First-principles data

PtAs2(100) on KNbO3(010) | r2SCAN+rVV10 | work of separation 0.50 J m-2 | minimum interfacial distance 1.81 Å | dipole-induced potential shift at the interface 0.96 eV
Sr(111) on β-gallia-type Al2O3(100) | r2SCAN+rVV10 (remark: this method failed its lab check) | work of separation 0.37 J m-2 | W_adh (upper limit 2 × metal surface energy) 0.37 J m-2 | contact angle θ 98 °
Zn(0001) on B-ended NbB2(0001) | r2SCAN+rVV10 | work of separation 1.71 J m-2 | W_adh (upper limit 2 × metal surface energy) 1.15 J m-2 | contact angle θ 0 ° | interfacial distance 2.27 Å
Pt2Ge(10-10) on Ag2ZnSiO4(010) | r2SCAN+rVV10 (remark: this method failed a lab check: work of separation) | work of separation 1.71 J m-2